Computed values

Crystal  Case  Functional  Remark  Result
bare Cu(111)  reaction Zr(NMe2)4 → C8H23N4Zr* + H* (by C-H scission; Zr(NMe2)4 = tetrakis(dimethylamido)zirconium) at a full inhibitor layer of acetic acid (bound by AcOH → C2H3O2* + ½ H2; 6.7 per nm²), less one molecule per cell,, 1.48 nm² cell  r2SCAN+rVV10  not checked against measurements; an unconfirmed saddle; the inhibitors move aside, over an unknown barrier  transition-state energy relative to the separated reactants -0.36 eV; activation barrier from the adsorbed state 0.55 eV; change in transition-state energy due to the inhibitor (inhibited − uninhibited, most favorable site on each) 0.85 eV
hydroxylated monoclinic ZrO₂(1̄11) facet bearing 4.5 bridging OH groups per square nanometer  reaction HfCpCl3 → Hf(C5H5)Cl2* + Cl* (HfCpCl3 = trichloro(cyclopentadienyl)hafnium), A = 1.33 nm² per cell  rev-vdW-DF2//r2SCAN+rVV10  r2SCAN+rVV10 missed its lab check on barriers  transition-state energy relative to the separated reactants -1.71 eV
non-crystalline Si₃N₄ with 4.3 surface NH₂ and 4.3 surface NH per square nanometer  reaction RuO4 → RuO4* (in which the surface's Si-N bond parts) at a full inhibitor layer of benzotriazole (bound by benzotriazole + NH2* → C6H4N3* + NH3; 3.4 per nm²), A = 1.16 nm² per cell  r2SCAN+rVV10  not checked against measurements; a structure isn't fully relaxed; from a constrained structure, not a true saddle; its edge-sharing tetrahedra may be unusually reactive; one patch of a glass that a learned potential made; the slab has a lower form  transition-state energy relative to the separated reactants 2.65 eV; activation barrier from the adsorbed state 3.38 eV; change in transition-state energy due to the inhibitor (inhibited − uninhibited, most favorable site on each) 2.25 eV
amorphous Al2O3 with 7.2 OH per nm²  reaction O-H* + WF6 → O-WF5* + HF, 1.11 nm² cell  HSE06-D3(BJ)//r2SCAN+rVV10  r2SCAN+rVV10 missed its lab check on barriers; a higher saddle may lie on the way; one patch of a glass that a learned potential made; other bonds change too; the slab has a lower form  transition-state energy relative to the separated reactants -0.70 eV
amorphous SiO₂ surface with an OH density of 4.1 nm⁻²  reaction [C6H4N3]* + Hf(NMe2)4 → NMe2* + [C6H4N3]Hf(NMe2)3 (Hf(NMe2)4 = tetrakis(dimethylamido)hafnium) at a full inhibitor layer of benzotriazole (bound by benzotriazole + OH* → C6H4N3* + H2O; 2.1 per nm²), A = 1.45 nm² per cell  optB88-vdW//r2SCAN+rVV10  not checked against measurements; an unconfirmed saddle; one patch of a glass that a learned potential made; the slab has a lower form  transition-state energy relative to the separated reactants -0.29 eV; activation barrier from the adsorbed state 0.94 eV
bare W(110)  reaction HfCl4 → HfCl3* + Cl* at a full inhibitor layer of thiophene (bound by thiophene → C4H4S*; 2.7 per nm²), less one molecule per cell,, 1.48 nm² cell  optB88-vdW//r2SCAN+rVV10  not checked against measurements; an unconfirmed saddle  transition-state energy relative to the separated reactants -1.58 eV; activation barrier from the adsorbed state 0.71 eV; change in transition-state energy due to the inhibitor (inhibited − uninhibited, most favorable site on each) 0.86 eV
clean Ru(0001)  reaction [S]* + HfCl4 → Cl* + [S]HfCl3* at a full inhibitor layer of benzenethiol (bound by PhSH → C6H5* + S* + ½ H2; 1.9 per nm²), A = 1.57 nm² per cell  rev-vdW-DF2//r2SCAN+rVV10  not checked against measurements; an unconfirmed saddle  transition-state energy relative to the separated reactants -0.02 eV; activation barrier from the adsorbed state 0.41 eV
amorphous InGaZnO₄ surface with an OH density of 6.9 nm⁻²  reaction O-H* + Hf(NMe2)4 → O-Hf(NMe2)3* + HNMe2 (Hf(NMe2)4 = tetrakis(dimethylamido)hafnium) at a full inhibitor layer of (dimethylamino)trimethylsilane (bound by SiMe3(NMe2) + H* → SiC3H9* + C2H7N; 3.4 per nm²), less one molecule per cell,, A = 1.16 nm² per cell  HSE06-D3(BJ)//r2SCAN+rVV10  not checked against measurements; one patch of a glass that a learned potential made; the slab has a lower form  transition-state energy relative to the separated reactants 0.28 eV; activation barrier from the adsorbed state 1.16 eV; change in transition-state energy due to the inhibitor (inhibited − uninhibited, most favorable site on each) 2.25 eV; energy change of reaction from isolated reactants to adsorbed products -0.37 eV; net reaction energy with reactants and products at infinite separation -0.58 eV
clean Mo(110)  reaction MoCl5 → MoCl4* + Cl* at a full inhibitor layer of hexafluoroacetylacetone (enol) (bound by Hhfac → C5HO2F6* + ½ H2; 2.6 per nm²), A = 1.54 nm² per cell  r2SCAN+rVV10  not checked against measurements; from a constrained structure, not a true saddle; the top may be a constrained point on the way into the layer  transition-state energy relative to the separated reactants 0.05 eV
clean TiN(100)  reaction Mo(C6H6)2 → C12H11Mo* + H* (by C-H scission, with the H going to the surface's N), A = 1.16 nm² per cell  RPBE//r2SCAN+rVV10  r2SCAN+rVV10 missed its lab check on barriers; a structure isn't fully relaxed  transition-state energy relative to the separated reactants 1.80 eV
amorphous SiBCN (hydrogen content 8 at.%, cell composition Si₂₈B₂₄N₅₄C₈H₁₀)  reaction B-C + NH3 → B-NH2 + H-C of one molecule with one B-C bond, attack at B bearing 1 N and 2 C, at one 1.72 Å bond selected for a low-energy TS, leaving C attached to 4 B with its other bonds at 87°, 109° and 119° to this one  r2SCAN on r2SCAN+rVV10 geometries  barely checked against measurements; the glass is a bond-switching model; this glass's gap and easiest reactions may be those of defects; probably about 0.2 eV too low, to judge by coupled cluster on molecules  TS energy (relative to the isolated molecule and bare glass) 0.01 eV; reaction barrier measured from the molecule's most stable state beside the bond 1.04 eV
non-crystalline Ta₂O₅  reaction Ta-O + HF → Ta-F + H-O of one molecule with one Ta-O bond, one site chosen for a low-lying TS, d(Ta–O) = 2.06 Å, ∠Ta–O–Ta = 139°, 5 O on the attacked Ta, 2 Ta on the leaving O  r2SCAN+rVV10  barely checked against measurements; a learned potential made the glass; probably about 0.2 eV too low, to judge by coupled cluster on molecules; the search is unsure in glasses with a metal; the attacked bond doesn't fully break  TS energy (relative to the isolated molecule and bare glass) -0.42 eV